Computed values

| crystal | case | method | remark | result |
|---|---|---|---|---|
| hydrolysis of the Si–O bond of Si(CH3)2F-OSiH3 (a low-k organosilicate cluster model) in aqueous solution | +3 explicit H2O, pure H2O, associative | LC-ωPBE-D3(BJ)/SMD//B3LYP-D4 | this method missed its lab check | ΔG of the first intermediate (adduct) vs. separated reactants at 25 °C 90.4 kJ/mol; free energy of intermediate 2 (an adduct) with respect to the isolated reactants at 25 °C 93.9 kJ/mol |
| the aqueous cleavage of the Si-O bond of Si(OSi(OH)3)(OH)2-OSi(OH)3 (a cluster model of SiO2) by HF2⁻ | 3 further explicit waters, etchant at 1 mol/L, associative path | ωB97M-V/C-PCM//B3LYP-D4 | this method missed its lab check | ΔG of the first intermediate (adduct) vs. separated reactants at 25 °C 13.7 kJ/mol |
| rupture of the Si-O bond of Si(OH)2-O in cyclic Si(OH)2O(SiH2O)4 by H3PO4 in water, Si(OH)2O(SiH2O)4 serving as a cluster model of SiO2 | 3 extra explicit H2O, [etchant] = 1 M, associative pathway | ωB97M-V/SMD//B3LYP-D4 | this method missed its lab check | ΔG of the first intermediate (adduct) vs. separated reactants at 25 °C 43.6 kJ/mol |